Computed values

AgCl6NaPbSn (space group R3); DFT (r2SCAN); density: 3.936 g/cm3; ⟨dNN⟩: 2.714 Å; unit-cell edge length a: 7.265 Å; unit-cell edge length c: 18.54 Å; average distance from Na to its 6 nearest neighbors: 2.790 Å; average distance from Ag to its 6 nearest neighbors: 2.786 Å
AuCl6Zr (space group P-1), (010)-plane biaxial strain: -2%; r2SCAN+D3(BJ); V/N: 24.6 A^3/atom
AuBiCs2 (space group Cmcm); DFT (r2SCAN); unit-cell edge length a: 11.93 Å; unit-cell parameter b: 8.013 Å; unit-cell edge length c: 7.465 Å; density: 6.252 g/cm3; ⟨dNN⟩: 3.206 Å; average distance from Cs to its 2 nearest neighbors: 3.662 Å
ordered Zn0.5Hg0.5S0.25Se0.5Te0.25 (space group Pmm2); hybrid DFT (HSE06); theoretical band-gap energy: 0.79 eV
Lu3O12WY3 (space group R3); r2SCAN+D3(BJ); mean clamped-ion dielectric constant: 4.305; long-wavelength index of refraction (isotropic average): 2.075; birefringence Δn (ne − no): -0.049
AlN8Sc6Y (space group Cmmm); PET-MAD-S 1.6 (machine-learned potential); V/N: 11.3 A^3/atom
BaScLiSSe2 (space group Cmcm); DFT (PBEsol); lowest zone-centre optic mode frequency (negative when imaginary): 66.58 cm-1; mean clamped-ion dielectric constant: 7.336; long-wavelength index of refraction (isotropic average): 2.709
Ga2LaNiZn (space group I-4m2); DFT (r2SCAN); ΔEf: -0.53 eV per atom